Simulation summary

Within r2SCAN, an O vacancy with added N near the interface of monoclinic HfO2(001) on amorphous SiO2 (2.5 Å into the monoclinic HfO2 from interface 1) (remark: one site in one model; a metastable level in HSE06; the same calculation in HSE06 missed its lab check) is found to have a Fermi level above the monoclinic HfO$_2$ VBM at which charge states +2 and +1 have equal formation energy of 1.12 eV, a Fermi level above the monoclinic HfO$_2$ VBM at which charge states +1 and 0 have equal formation energy of 0.97 eV and a Fermi level above the monoclinic HfO$_2$ VBM at which charge states 0 and -1 have equal formation energy of 0.79 eV.